| Crystal | Symmetry | Case | Method | Remark | Result | experiment |
|---|---|---|---|---|---|---|
| Ba2LaTaO6 | C2/m | (001) biaxial strain, ε = -1% | r²SCAN+D3(BJ) | - | ΔE vs. the undeformed cell 1.841 meV atom⁻¹; half-trace of the in-plane stress tensor (compression negative) -1.849 GPa | - |
| HfNbMo2 | Pm | - | PBEsol | - | bulk modulus 195 GPa | - |
| KLaSeTe | R3m | - | LDA | - | mean atomic volume 32.9 A^3/atom | - |
| ScAl5N6 | P3m1 | - | LDA | - | calculated band gap 2.91 eV | - |
| ZrMoTi2Si4 | Pm | - | optPBE-vdW | - | average DOS within approximately ±0.2 eV of the Fermi level 0.633 states/eV per atom | - |
| CuAgGeS2Te | Cm | - | N12 | - | formation enthalpy -0.18 eV per atom | - |
| Ag4SnSb | P4/mmm | (110) biaxial strain, ε = +1.5% | PBEsol | - | average DOS within approximately ±0.2 eV of the Fermi level 0.338 states/eV per atom; half-trace of the in-plane stress tensor (compression negative) 1.905 GPa | - |
| InSnIBr2 | C2/m | - | LDA | - | average electron effective mass 0.47 m_e | - |
| grossite monocalcium dialuminate | - | - | HSE06 | - | calculated band gap 5.83 eV | - |
| MgZrNi2 | P4/mmm | - | GAM | - | bulk modulus 94 GPa | - |
| YAlC | Cmcm | - | r2SCAN | - | lattice parameter along the a axis 3.405 Å; unit-cell parameter b 11.44 Å; c lattice constant 5.048 Å; density ρ 4.322 g/cc; average nearest-neighbor distance ⟨dNN⟩ 2.193 Å | - |
| Cs3TaS2Se2 | Fmm2 | (001) biaxial strain, ε = -2% | HSE06 | - | lowest ω_opt(Γ) (< 0 if imaginary) 29.70 cm⁻¹ | - |
| Cd4S3O | P-43m | - | HSE06 | - | hole effective mass mh* harmonically averaged over directions 0.374 m_e | - |
| zinc-blende boron monophosphide | - | - | RS-DDH | - | calculated band gap 1.87 eV | band gap 2.0 eV (adamantine, 300 K) |
| SeO2 | Pmc21 | +1% uniaxial strain along [010] | HSE06+D3 | - | lattice parameter along the a axis 5.069 Å; unit-cell parameter b 4.546 Å; c lattice constant 7.772 Å; density ρ 4.115 g/cc; average nearest-neighbor distance ⟨dNN⟩ 1.675 Å; d_min(O–first shell) 1.616 Å | unstrained SeO2 (downeyite, P42/mbc): density 4.161 g/cm³ (X-ray) |
| V2Ta3 | R-3m | - | r2SCAN | - | mean atomic volume 16.2 A^3/atom | - |
| Sc2CuPd | Fm-3m | - | PBEsol | - | average DOS within approximately ±0.2 eV of the Fermi level 0.731 states/eV per atom; mean Fermi velocity ⟨vF⟩ 4.900 10⁵ m/s; orientationally averaged unscreened plasma frequency 5.614 eV; orientation-averaged ρλ product 8.544 10⁻¹⁶ Ω m² | - |
| Ge3SSe5 | P3m1 | keeping the Sn3SSe5 lattice | rev-vdW-DF2 | - | average DOS within approximately ±0.2 eV of the Fermi level 0.527 states/eV per atom | - |
| tetragonal yttrium dicarbide | I4/mmm | (001) biaxial strain, ε = -1% | SOGGA | - | lowest ω_opt(Γ) (< 0 if imaginary) 365.5 cm⁻¹ | - |
| Li3UO4 | I4/mmm | - | PBEsol | - | mean atomic volume 10.3 A^3/atom | - |
| Bi2ScAlO6 | R3 | (0001) biaxial strain, ε = +1.5% | PBEsol | - | mean atomic volume 12.5 A^3/atom | - |
| Sr2MgCd3In2Sn2 | C2 | - | r2SCAN | - | bulk modulus 45 GPa | - |
| ZrAuIn | Cmcm | - | r2SCAN | - | formation enthalpy -0.50 eV per atom | - |
| Mo3Ru | Immm | - | r²SCAN+SOC | - | average DOS within approximately ±0.2 eV of the Fermi level 0.884 states/eV per atom; mean Fermi velocity ⟨vF⟩ 4.353 10⁵ m/s | - |
| Ni5Al | Cmmm | - | r2SCAN | - | lattice parameter along the a axis 3.525 Å; unit-cell parameter b 10.50 Å; c lattice constant 3.504 Å; density ρ 8.204 g/cc; average nearest-neighbor distance ⟨dNN⟩ 2.462 Å; d_min(Ni–first shell) 2.448 Å | - |
| CoNiCu8 | P2/m | - | PBEsol+SOC | - | net magnetization 0.18 μ_B/atom | - |
| ordered Sr0.25Ca0.75S | P4/mmm | +0.75% uniaxial deformation along [110] | DD-r²SCANH | - | calculated band gap 4.20 eV | - |
| TaRh2B4 | Immm | -0.75% uniaxial deformation along [001] | SOGGA11 | - | average DOS within approximately ±0.2 eV of the Fermi level 0.229 states/eV per atom; ΔE vs. the undeformed cell 0.678 meV atom⁻¹; stress along the uniaxial loading direction (positive for tension) -2.941 GPa | - |
| NaAsTe2 | R-3m | - | PET-OMat-S (machine-learned potential) | - | bulk modulus 31 GPa | - |
| MoW2Ru9 | P-3m1 | - | PBEsol | without LO-TO splitting | highest-frequency Γ mode without LO–TO splitting 239 cm⁻¹ | - |
| Mg2Zn2SSe3 | Pmm2 | - | r2SCAN | - | calculated band gap 2.49 eV | - |
| Ti4CrC4 | I4/m | - | optB88-vdW | - | average DOS within approximately ±0.2 eV of the Fermi level 0.435 states/eV per atom; spin polarization near EF 26.27 %; maximum site-projected spin moment 2.031 μB | - |